Calculated properties

Zn₂TeCl₂ (I4̄m2) by HSE06 hybrid DFT -> calculated minimum vertical gap between the valence and conduction bands 2.61 eV